PBE+D3(BJ) run on rhombohedral ordered AlP₀.₂As₀.₆Sb₀.₂ (R3m, #160), Sb_Al (q = 0) center (site 5 of 5), 70-atom cell, from the pure elements (remark: doubtful: it includes the strain energy of another functional's geometry) finished: E_form = 2.5 eV
PET-OMat-S (machine-learned potential) run on triclinic InGa₂As₃ (P1, #1), V_Ga (q = 0) center (site 2 of 4), 24-atom cell, from the pure elements finished: E_form = 2.9 eV
PBE run on triclinic lithium orthosilicate (P1̄, #2), V_O (q = 0) center (site 3 of 4), 54-atom cell, from the pure elements finished: E_form = 6.0 eV
TPSS run on rhombohedral Al4C3 (R-3m), neutral Al-on-C antisite (6-fold site), under -1.5% of biaxial strain in the (0001) plane, 28-atom cell, C-rich (remark: doubtful: it includes the strain energy of another functional's geometry) finished: E_form = 6.3 eV
r2SCAN+SOC run on cubic magnesium stannide, V_Sn (q = 0) center, 24-atom cell, Mg-rich (remark: doubtful: it includes the strain energy of another functional's geometry) finished: E_form = 1.8 eV
revPBE run on Mg2GeSiO6 (R3), neutral Mg-on-Ge antisite, 40-atom cell, from the pure elements (remark: doubtful: it includes the strain energy of another functional's geometry) finished: E_form = 2.1 eV
PBE run on Ba2ZrTiO6 (Fm-3m), neutral Ba vacancy, 30-atom cell, from the pure elements finished: E_form = 8.4 eV
PBE run on Hf3N4 (Fd-3m), neutral Hf vacancy (6-fold site), 28-atom cell, N-rich (remark: doubtful: it includes the strain energy of another functional's geometry) finished: E_form = 6.9 eV
MACE-MPA-0+D3(BJ) (machine-learned potential) run on Al2SeS (P-6m2), neutral Al-on-S antisite, 32-atom cell, from the pure elements finished: E_form = 3.8 eV
r2SCAN run on tetragonal manganese dioxide (P4₂nm, #102), V_Mn (q = 0) center, 36-atom cell, O-rich finished: E_form = 4.9 eV
r2SCAN run on orthorhombic TaWN₂ (Pmm2, #25), Hᵢ (q = 0) center, 32-atom cell, from the pure elements finished: E_form = 1.8 eV
PBE+D4 run on monoclinic GaAl₆As₇ (Cm, #8), V_As (q = 0) center (site 6 of 7), 42-atom cell, from the pure elements (remark: doubtful: it includes the strain energy of another functional's geometry) finished: E_form = 4.3 eV
LDA run on orthorhombic ordered Sn₀.₅Ge₀.₅O₂ (Pnc2, #30), V_O (q = 0) center (next to 1 Ge and 2 Sn), 24-atom cell, from the pure elements finished: E_form = 4.2 eV
PBE+D3(BJ) run on rhombohedral MgZn₂O₃ (R3, #146), V_O (q = 0) center (site 4 of 4), 24-atom cell, from the pure elements (remark: doubtful: it includes the strain energy of another functional's geometry) finished: E_form = 3.6 eV
r2SCAN+D4 run on hexagonal Laves phase CaMg₂, V_Mg (q = 0) center (12-fold site), 36-atom cell, Mg-rich (remark: doubtful: it includes the strain energy of another functional's geometry) finished: E_form = 1.1 eV
PET-OMat-S+D3(BJ) (machine-learned potential) run on GeSi2N4 (Imma), neutral Ge vacancy, 28-atom cell, from the pure elements finished: E_form = 6.9 eV
PBEsol run on rhombohedral ordered InP₀.₅As₀.₅ (R3m, #160), V_In (q = 0) center (next to 1 As and 3 P), 28-atom cell, from the pure elements (remark: doubtful: it includes the strain energy of another functional's geometry) finished: E_form = 4.3 eV
PET-OMat-S (machine-learned potential) run on Mo2GaC MAX phase (P63/mmc), neutral Mo-on-Ga antisite, 32-atom cell, from the pure elements finished: E_form = 1.2 eV
SevenNet-l3i5 (machine-learned potential) run on orthorhombic ordered Ba₀.₅Ca₀.₅NbO₃ (Amm2, #38), V_O (q = 0) center (6-fold site), 30-atom cell, from the pure elements finished: E_form = 6.0 eV
PBEsol run on trigonal ordered Si₀.₅Ge₀.₅ (P3m1, #156), V_Ge (q = 0) center (site 1 of 4), 32-atom cell, Ge-rich finished: E_form = 3.2 eV
BLYP run on cubic LaRu₄P₁₂ (Im3̄, #204), Ruᵢ (q = 0) center, 34-atom cell, from the pure elements (remark: doubtful: it includes the strain energy of another functional's geometry) finished: E_form = 2.9 eV
MACE-MPA-0 (machine-learned potential) run on NiSi3P4 (I-42m), neutral P interstitial, 32-atom cell, from the pure elements finished: E_form = 2.3 eV
r2SCAN run on Mg3Sb2 (P-3m1), neutral Li interstitial, 45-atom cell, Mg-rich finished: E_form = 0.1 eV
rVV10 run on alpha-Bi₂SeO₅ (Aem2, #39), V_O (q = 0) center (site 1 of 6), 32-atom cell, from the pure elements finished: E_form = 2.6 eV